DFT results

amorphous gallium zinc oxide with an atomic Ga:Zn ratio of 1:2, Zn atom (bonded to 4 O at 1.96 to 2.00 Å), defect-free, quenched sample 6 by LAK on r2SCAN geometries (remark: such values missed their lab check; a learned potential made the glass) → quadrupole coupling C_Q of ⁶⁷Zn -10.9 MHz
amorphous In-Zn oxide (In:Zn = 1:5), Zn atom (bonded to 4 O at 1.95 to 1.99 Å), defect-free, quenched sample 3 by LAK on r2SCAN geometries (remark: such values missed their lab check; a learned potential made the glass) → quadrupole coupling C_Q of ⁶⁷Zn 19.7 MHz
amorphous gallium zinc oxide with an atomic Ga:Zn ratio of 1:1, Zn atom (bonded to 4 O at 1.91 to 2.01 Å), defect-free, quenched sample 3 by LAK on r2SCAN geometries (remark: such values missed their lab check; a learned potential made the glass) → quadrupole coupling C_Q of ⁶⁷Zn -12.9 MHz
amorphous gallium zinc oxide with an atomic Ga:Zn ratio of 5:1, Zn atom (bonded to 4 O and 1 H; to 6 O without the defect; 2.23 Å from the defect) at an O vacancy holding one H (charge -1; as H on metal; the missing O was bonded to 3 Ga and 1 Zn; nearest metals Ga at 1.6 Å, Ga at 1.7 Å, Ga at 2.3 Å, Zn at 2.6 Å and Ga at 3.4 Å) by HSE06 on r2SCAN geometries (remark: such values missed their lab check; a learned potential made the glass; metals trap two of the electrons) → quadrupole coupling C_Q of ⁶⁷Zn 20.9 MHz